Compound, System, Theory, Remark, "ΔE for filling V_O with ½Cl2 (q = 0 → +1, EF = E_CBM, negative if favorable) [eV]", "ΔE for filling V_O with ½Cl2 (q = +2 → +1, EF = E_CBM, negative if favorable) [eV]"
substitutional chlorine impurity (Cl_O) in amorphous In-Ga-Zn-O of composition In:Ga:Zn = 1:4:1, "per-site values, averaged", HSE06 (relaxed in HSE06), a learned potential made the glass; not checked against measurements; the sites that gave a value needn't be typical, -1.49, -2.08